| formula | space group | case | functional | result |
|---|---|---|---|---|
| ordered Sn0.5Ge0.5O | Cmc21, #36 | - | optB88-vdW | heat of formation -1.3 eV per atom |
| ordered W0.5Mo0.5Te2 | - | free-standing 2D crystal, in-plane strain: +1.5%, biaxial | PBEsol | average nearest-neighbor distance 2.727 Å; thickness between the outermost atoms 4.096 Å; shortest bond length from Mo to its first coordination sphere 2.685 Å; distance from molybdenum to the furthest atom in its first coordination sphere 2.872 Å |